Simulation summary

When a (010)-oriented surface of Sn₂CuAu (space group #44) (5.2 Å thick film) is calculated with DFT (PBEsol), the density of states within about 0.2 eV of the Fermi energy is 0.622 states/eV per atom.
When a (110)-oriented slab of PdMg (ca. 9 Å thick) is calculated with DFT (PBE) (remark: doubtful), the density of states within about 0.2 eV of the Fermi energy is 0.426 states/eV per atom.
We ran DFT (PBE) on a (001)-oriented surface of tetragonal WSi₂ (15.7 Å thick film) and found that its density of states within about 0.2 eV of the Fermi energy is 0.392 states/eV per atom.
We ran DFT-LDA on a (112̄0)-oriented surface of NiAs-type CrSb (5.9 Å thick film) and found that its density of states within about 0.2 eV of the Fermi energy is 0.623 states/eV per atom, its spin polarization near the Fermi level is 37.97 % and its max. atomic spin moment m_s is 3.764 μ_B.
We ran DFT (PBEsol) on NiZrSi₂ (space group #31) and found that its density of states within about 0.2 eV of the Fermi energy is 0.284 states/eV per atom.
We ran PBEsol+D3(BJ)+SOC on a two-dimensional (2D) nanosheet of CuSe (space group #129) (layer count 2) and found that its density of states within about 0.2 eV of the Fermi energy is 0.721 states/eV per atom.
We ran DFT (PBE) on a (111)-oriented slab of CoAl₃ (thickness ~11 Å, Sb replacing the outermost Al atoms) and found that its density of states within about 0.2 eV of the Fermi energy is 0.589 states/eV per atom.
When Co (space group #225) is calculated with DFT (PBEsol) (remark: doubtful), the density of states within about 0.2 eV of the Fermi energy is 2.205 states/eV per atom and the average v_F is 3.085 10⁵ m/s.
We ran DFT (PBE) on AuCoAs2 (space group P-3m1) and found that its density of states within about 0.2 eV of the Fermi energy is 0.712 states/eV per atom and its average v_F is 4.017 10⁵ m/s.
We ran DFT (PBE) on a (112̄0)-oriented surface of Al₃Ni (space group #166) (8.6 Å thick film) and found that its density of states within about 0.2 eV of the Fermi energy is 0.457 states/eV per atom.
We ran DFT (PBE) on a (101̄0)-oriented slab of CuSn (thickness ~7 Å, Ta replacing the outermost Sn atoms) and found that its density of states within about 0.2 eV of the Fermi energy is 1.101 states/eV per atom.
We ran WC on a (110)-oriented surface of Mn (space group #225) (5.0 Å thick film) (remark: doubtful) and found that its density of states within about 0.2 eV of the Fermi energy is 2.037 states/eV per atom.
We ran DFT-LDA on the (100) surface of IrPtO4 (space group P-421m) (4.6 Å film) and found that its density of states within about 0.2 eV of the Fermi energy is 0.796 states/eV per atom.
When the (11-20) surface of TaN (space group P-6m2) (7.3 Å film) is calculated with LDA (VWN), the density of states within about 0.2 eV of the Fermi energy is 0.533 states/eV per atom.
When the (010) surface of Zr4CN3 (space group C2/m) (8.1 Å film) is calculated with r2SCAN meta-GGA, the density of states within about 0.2 eV of the Fermi energy is 0.407 states/eV per atom.
We ran DFT (PBEsol) on the (100) surface of AuCuIn4 (space group I422) (6.8 Å film) (remark: doubtful) and found that its density of states within about 0.2 eV of the Fermi energy is 0.438 states/eV per atom.
When a (110)-oriented surface of TaVC₂ (space group #123) (8.6 Å thick film) is calculated with DFT (PBE), the density of states within about 0.2 eV of the Fermi energy is 0.572 states/eV per atom.
When a two-dimensional (2D) nanosheet of Hf₂P₃I₃ (space group #6) (1L) is calculated with DFT (PBE) (remark: doubtful: differences from other cells or methods may come from unequal k-meshes, smearings or other settings), the density of states within about 0.2 eV of the Fermi energy is 0.230 states/eV per atom.
When the (001) surface of C49 TiSi2 (space group Cmcm) (5.3 Å film) is calculated with PW91, the density of states within about 0.2 eV of the Fermi energy is 0.501 states/eV per atom.
When a (100)-oriented surface of Al₂RuNb (space group #119) (3.9 Å thick film) is calculated with DFT (PBE), the density of states within about 0.2 eV of the Fermi energy is 0.938 states/eV per atom.
We ran DFT (PBEsol) on a (101)-oriented surface of FeZr₂ (space group #140) (10.4 Å thick film) and found that its density of states within about 0.2 eV of the Fermi energy is 1.228 states/eV per atom.
We ran DFT (PBE) on a (001) film of MgAg2 (about 10 Å thick ({0001} on the underlying hexagonal axes), with Sn for the outermost Ag) and found that its density of states within about 0.2 eV of the Fermi energy is 0.327 states/eV per atom.
We ran DFT (PBEsol) on a (100)-oriented surface of NiTiSi₂ (space group #59) (5.8 Å thick film) and found that its density of states within about 0.2 eV of the Fermi energy is 0.543 states/eV per atom.
We ran DFT-LDA on a (001)-oriented surface of NaCl-type BiSc (11.9 Å thick film) and found that its density of states within about 0.2 eV of the Fermi energy is 0.209 states/eV per atom.
When Ni₂WTi (space group #123) is calculated with r2SCAN+rVV10, the density of states within about 0.2 eV of the Fermi energy is 0.731 states/eV per atom, the average v_F is 3.390 10⁵ m/s, the spin polarization near the Fermi level is 12.78 % and the max. atomic spin moment m_s is 0.540 μ_B.
When a (100)-oriented slab of Ti₂Hf (~7 Å thick ({111} of the parent cubic lattice)) is calculated with DFT (PBE), the density of states within about 0.2 eV of the Fermi energy is 1.775 states/eV per atom.
When a (112̄0)-oriented surface of ordered In₀.₅Al₀.₅As₀.₅Sb₀.₅ (space group #160) (5.8 Å thick film) is calculated with DFT-LDA (remark: doubtful: the cell's symmetry or starting geometry may have kept it from a lower structure), the density of states within about 0.2 eV of the Fermi energy is 0.397 states/eV per atom.
When a (100)-oriented slab of NbTiO₄ (~10 Å thick ({110} of the parent tetragonal lattice), outermost O replaced by Se) is calculated with DFT (PBE), the density of states within about 0.2 eV of the Fermi energy is 0.498 states/eV per atom, the spin polarization near the Fermi level is 18.26 % and the max. atomic spin moment m_s is 0.480 μ_B.
When a (010)-oriented surface of ordered NiGe₀.₅Si₀.₅ (space group #11) (3.4 Å thick film) is calculated with DFT (PBE) (remark: doubtful), the density of states within about 0.2 eV of the Fermi energy is 0.317 states/eV per atom.
When W3Mo (space group Immm) is calculated with DFT (PBE), the density of states within about 0.2 eV of the Fermi energy is 0.497 states/eV per atom and the average v_F is 7.257 10⁵ m/s.
When a (100)-oriented surface of Rh₂LaB₂C (space group #139) (3.9 Å thick film) is calculated with r2SCAN meta-GGA, the density of states within about 0.2 eV of the Fermi energy is 0.363 states/eV per atom.
We ran DFT (PBE) on the (110) surface of TiTaRu2 (space group Fm-3m) (8.8 Å film) (remark: doubtful) and found that its density of states within about 0.2 eV of the Fermi energy is 0.693 states/eV per atom.